Computed values

With DFT-r2SCAN, we obtain for Ta2AlC MAX phase [P63/mmc] a crystallographic density D_x of 11.67 g/cm^3, a decomposition energy ΔE_d (compound minus competing phases) of 5 meV/atom, a cohesive energy E_c of 7.37 eV/atom and a density of states at the Fermi energy of 0.31 per eV per atom. In experiments on it, the density is 11.46 g/cm³.